First-principles data

Formula  System  Theory  Remark  Lower limit of log10 of the uptake rate on Cu(111) over that on SiO2 (250 °C)  Lower limit of log10 of the uptake rate on Cu(111) over that on SiO2 (350 °C)  Upper limit of log10 of the uptake rate on Cu(111) over that on SiO2 (250 °C)  Upper limit of log10 of the uptake rate on Cu(111) over that on SiO2 (350 °C)
clean Cu(111) compared with amorphous SiO2 with an OH density of 4.1 nm⁻²  initial uptake of tetraisopropoxohafnium after the inhibitor aniline (100 Pa; a layer with a one-molecule gap in each cell wherever it stays), partial pressure of the precursor: 10 Pa  transition-state theory on optB88-vdW//r2SCAN+rVV10 (no better than guessing on published processes)  r2SCAN+rVV10 missed its lab check on sticking probabilities; first steps on ideal surfaces, not a film's selectivity; one patch of a glass that a learned potential made; the limits are for a further step that takes 1 s or no time; the slab has a lower form; this approach missed its lab check on selectivity; uptake on Cu(111) is rough  -1.0  -2.1  0.0  -0.1